First-principles data

DD-RSH-CAM predicts that Cu on Hf's site in HfZrO4 in Cmmm (remark: this charge state isn't settled) has a r_min(Cu–O), charge state q = +1 of 1.93 Å, a magnitude of the Cu displacement from its lattice site for defect charge +1 of 0.15 Å, a r_min(Cu–O), charge state q = 0 of 1.95 Å, a magnitude of the Cu displacement from its lattice site for defect charge 0 of 0.09 Å, a r_min(Cu–O), charge state q = -2 of 2.09 Å and a magnitude of the Cu displacement from its lattice site for defect charge -2 of 0.00 Å.
r²SCAN gives Cu replacing Bi in orthorhombic SrBi2Ta2O9 in Cmc2_1, No. 36 a r_min(Cu–O), charge state q = -2 of 1.98 Å and a magnitude of the Cu displacement from its lattice site for defect charge -2 of 0.75 Å.
r²SCAN gives Cu on Hf's site in monoclinic HfO2 in P21/c (remark: this charge state isn't settled) a r_min(Cu–O), charge state q = +3 of 1.79 Å and a magnitude of the Cu displacement from its lattice site for defect charge +3 of 0.87 Å.